Simulation summary

Formula	Symmetry	Case	Method	Result
Pt₅Se₆Te₄	P3m1	uniaxial [112̄0] strain of +2.25%	HSE06+D3(BJ)	calculated band gap Eg 0.00 eV
ZrTiHf2O8	Immm	-	PET-OMAD-S (machine-learned potential)	bulk elastic modulus 213 GPa
PdNb₈	I4/mmm	-	MACE-MPA-0 (machine-learned potential)	atomic volume 17.9 A^3/atom
TiNb2AlC2	P63/mmc	-	r2SCAN	atomic volume 13.1 A^3/atom